First-principles data

Task: estimate the PBE result for Mg3Zn4O7 [R3m].
Answer: lattice constant a 3.268 Å and lattice constant c 55.93 Å